Formula; Space group; Case; Theory; Remark; Result; lab value
P1 Pd1 Y1; F-43m; -; HSE06; -; volume per atom 20.0 Å³/atom; -
PSeCl; P3m1; -; rVV10; -; B0 36 GPa; -
B1 C1 Na1; P6_3/mmc; biaxially strained by +1.5% in the (0001) plane; r²SCAN+D3(BJ)-ATM; -; "lowest Γ-point phonon frequency excluding acoustic modes (imaginary reported as negative) 163.9 1/cm; average ε∞ 7.900; orientationally averaged refractive index in the long-wavelength limit 2.811"; -
La2 Rb1 Se4 Tl1; P-6m2; fixed RbY2TlSe4 cell; PBEsol; -; "lowest Γ-point phonon frequency excluding acoustic modes (imaginary reported as negative) 40.93 1/cm; average ε∞ 7.244; orientationally averaged refractive index in the long-wavelength limit 2.691; optical anisotropy Δn (ne − no) -0.157"; -
Br6 Ca2 In1 K1; R3; -; PET-MAD-S 1.6 (machine-learned potential); -; volume per atom 35.0 Å³/atom; -
Mg1 O6 Pb1 Ti2; Pmm2; -; PBEsol; -; Debye temperature derived from elastic moduli 297.8 K; -
Ca2 Sr1 Zn1; P4mm; -; PET-OMAD-S (machine-learned potential); -; E_f -0.09 eV atom⁻¹; -
Ni1 Y1 Zn4; R3m; fixed YPdZn4 cell; PBEsol; without LO-TO splitting; maximum zone-center phonon frequency (no LO-TO splitting) 254 1/cm; -
Al4 As1 P1 Sb2; Pmm2; -; PBEsol+D4+SOC; -; "harmonic average of the effective mass of holes over crystal directions 0.214 m_e; Voigt–Reuss–Hill shear modulus 33.95 GPa; Young's modulus E in the Hill approximation 87.22 GPa; Poisson's ratio (Hill) 0.285; theoretical Vickers hardness (Hv, empirical model) 5.126 GPa"; -
Ga2Ge2O7; Fd-3m; -; PBEsol; -; E_f -1.62 eV atom⁻¹; -
B4 In1 Sc3; Pmmm; -; HSE06; -; volume per atom 12.8 Å³/atom; -
CoAl4; I4/mmm; +3.38% shear strain between [110] and [001]; PBEsol; -; electrical resistivity at 300 K 8.5 micro-ohm cm; -
Ga5 Mg1; R32; -; optPBE-vdW; -; volume per atom 19.6 Å³/atom; -
Ge2 S1 Sn1 Te3; Cm; -; PET-OMAD-S (machine-learned potential); -; "isotropic aggregate VS 1.560 km/s; Debye temperature derived from elastic moduli 172.0 K"; -
ZrNbAl4; F-43m; -; r²SCAN-L; -; E_f -0.47 eV atom⁻¹; -
PbCdSnS3; P3m1; -1.5% biaxial strain in the (0001) plane; HSE06; without LO-TO splitting; maximum zone-center phonon frequency (no LO-TO splitting) 257 1/cm; -
Hg5 Mg2 S7; R3m; -; HSE06; without LO-TO splitting; maximum zone-center phonon frequency (no LO-TO splitting) 381 1/cm; -
Au1 Cu1 Si2 Sr1; I-4m2; +1.6% [001] uniaxial strain, lateral dimensions fixed; PBEsol; without LO-TO splitting; maximum zone-center phonon frequency (no LO-TO splitting) 350 1/cm; -
Cd1 Mg3 S2 Te3 Zn1; Cm; biaxially strained by -0.8% in the (001) plane; TASK; -; calculated band gap Eg 2.72 eV; -
Li1 O6 Ru1 Y2; P2_1/c; -; SOGGA; not the ground state; magnetization M 0.30 μ_B/atom; -
Cu1 Ti3; Fm-3m; -; HSE12s; -; B0 112 GPa; -
K2MoF5; P4/mmm; -; HSE06; "not the ground state; doubtful: two programs disagree under PBEsol"; calculated band gap Eg 3.48 eV; -
Ba2 Pd1 Sr2; P4/mmm; -; PBEsol; -; "ρ0λ within the basal plane 27.73 10⁻¹⁶ Ω m²; ρλ along the c-axis 37.80 10⁻¹⁶ Ω m²; Poisson's ratio (Hill) 0.268; polycrystalline longitudinal sound velocity 2.848 km/s; isotropic aggregate VS 1.604 km/s; Debye temperature derived from elastic moduli 148.6 K"; -
Cd1 Mg1 Pd2; Fm-3m; -; LDA; -; E_f -0.59 eV atom⁻¹; -
I1 N1 Zr1; P4/nmm; -; MACE-MPA-0+D3(BJ) (machine-learned potential); -; E_f -1.51 eV atom⁻¹; -
I6 Sn1 Tl1 Y1; P312; fixed YTlGeI6 cell; PBEsol; -; "average ε∞ 5.802; orientationally averaged refractive index in the long-wavelength limit 2.409"; -
O5 V2; P-1; +2% strain applied along the [100] axis; HSE06+D3(BJ); doubtful: the step to a band edge, which was taken from another method's bands, may not hold here; calculated band gap Eg 3.63 eV; unstrained O5 V2 (Pmmn): band gap = 2.24 eV (single crystal)
As1 Be1 Cs1; C2/m; -; PET-MAD-S 1.6 (machine-learned potential); -; E_f -0.57 eV atom⁻¹; -
Au1 Cu2 In1 Sn8; I4/mmm; -; HSE12s; -; calculated band gap Eg 0.00 eV; -
Rb2Cs2ThO4; C2/m; -; mBEEF; doubtful; harmonic average of the effective mass of holes over crystal directions 2.411 m_e; -
Sc3CuRh2Ga3; P-62m; -; HSE06; doubtful: it includes the strain energy of another functional's geometry; E_f -0.87 eV atom⁻¹; -
Br3 Mg1 P1 Zn2; Pm; -; evGW@r²SCAN; -; calculated direct band gap 4.000 eV; -